interface-adjacent In vacancy in the Al2O3/In0.5Ga0.5As(001) heterostructure with a cation-terminated In0.5Ga0.5As surface, 6.4 Å into the In0.5Ga0.5As from interface 2, the lower cation-terminated (001) face of In0.5Ga0.5As against Al2O3, at a site bonded to 4 As by HSE (remark: one site in one model; one charge is only metastable; the defect moves or rebonds away from this site; this method missed its lab check) → transition level above valence band of In0.5Ga0.5As (+3/+2) 0.64 eV, transition level below conduction band of In0.5Ga0.5As (+3/+2) -0.12 eV, transition level above valence band of amorphous Al2O3 (+3/+2) 2.53 eV, transition level below conduction band of amorphous Al2O3 (+3/+2) 2.91 eV, transition level above valence band of In0.5Ga0.5As (+2/+1) -0.29 eV, transition level below conduction band of In0.5Ga0.5As (+2/+1) 0.80 eV